DFT results

| crystal | symmetry | functional | rigidity modulus [GPa] | Young's modulus (Y) [GPa] | experiment |
|---|---|---|---|---|---|
| Sc2Zr | C2/m | r²SCAN | 42 | 103 | - |
| Sc6Sn2O | Fm-3m | r2SCAN+rVV10 | 47 | 120 | - |
| Gd3InO6 | Ia-3 | r2SCAN+rVV10 | 53 | 143 | - |
| Ba2Mn2As2O | C2/m | r²SCAN | 33 | 83 | - |
| Cu3SbSe4 | Pmn21 | r²SCAN | 24 | 65 | Cu3SbSe4 (I-42m): shear modulus = 19 GPa (298 K), Young's modulus = 53 GPa (298 K) |
| IrGe2 | Fm-3m | r²SCAN | 25 | 72 | - |
| AgIn3P2Te2 | P-4m2 | r2SCAN+rVV10 | 20 | 54 | - |
| Rb2VO3 | Cmcm | r2SCAN+U | 29 | 74 | - |
| Zr2CTe | P63/mmc | r2SCAN+rVV10 | 99 | 242 | - |
| Hg2CdTe3 | Imm2 | r2SCAN+rVV10 | 13 | 36 | - |
| Y6Ir2O | P21/c | r²SCAN | 29 | 76 | - |
| FeGeSi30 | P1 | r²SCAN | 64 | 156 | - |
| ZnInON | Pca21 | r2SCAN+rVV10 | 46 | 124 | - |
| Th5Sn3 | P63/mcm | r2SCAN+rVV10 | 39 | 101 | - |
| MAX-phase Ti2GeC | - | r²SCAN | 115 | 281 | - |
| Hf2NbSi2 | P4/mbm | r²SCAN | 118 | 286 | - |
| Hf2PSe2 | R-3m | r²SCAN | 25 | 62 | - |
| BaBi2O6 | P-31m | PBEsol | 31 | 81 | - |
| TlAsTe2 | R3m | r2SCAN+rVV10 | 20 | 51 | - |
| MgCl6 | P-1 | r2SCAN+rVV10 | 7 | 18 | - |
| V8Co | I4/mmm | r²SCAN | 51 | 140 | - |
| Zr2CuSb3 | P-4m2 | PBEsol | 50 | 129 | - |
| La7Ir5 | C2/m | r2SCAN+rVV10 | 16 | 42 | - |
| YCu4Al8 | I4/mmm | r²SCAN | 74 | 182 | - |